Formula	Theory	Remark	log10(kf/s⁻¹) at 200 °C	log10(kf/s⁻¹) at 300 °C	log10(kf/s⁻¹) at 400 °C	log10 of the site-normalized backward rate constant in s⁻¹ at unit coverages, 300 °C
elementary step IrO3* + * → IrO2* + O* on Ir(211)	harmonic transition-state theory on rev-vdW-DF2	this method missed its lab check on barriers	9.1	9.7	10.2	-1.8